According to PBEsol, the band of the wag of SiH2 bonded to two Si (2 modes per cell) at the reacting site before the step H* + H* → H2(g) (with both atoms from the first of two neighbouring top atoms that aren't dimerised (SiH-H and SiH-H); each site atom also has an outer H) on H-covered Si(001)-2×1 (2.4 nm² cell) (remark: not checked against measurements) has an out-of-plane IR intensity per cell of 0.0 km/mol.